DFT results

Q: What does r2SCAN+rVV10 give for polar orthorhombic (Pca21) ZrO₂ with Yb on 6.25% of the cation sites and compensating vacancies on 1.56% of the O sites (at zero stress, single quasirandom Zr₃₀Yb₂O₆₃ supercell without domain walls, tensor axes: 1 long axis, 3 along P (P = 0 in fluorite))?
A: The clamped-ion piezoelectric constant e33 is 0.61 C/m², the internal-strain part of the piezoelectric constant e33 is -2.06 C/m² and the clamped-ion elastic constant C33 is 418 GPa.

Task: estimate the r2SCAN+rVV10 result for w-AlN:Sc with Sc at 33.3% of cation sites, filling adjacent (0001) cation layers successively (fully relaxed Al₃₂Sc₁₆N₄₈ supercell, single-domain).
Answer: clamped-ion piezoelectric constant e33 -0.57 C/m², internal-strain part of the piezoelectric constant e33 2.18 C/m² and clamped-ion elastic constant C33 372 GPa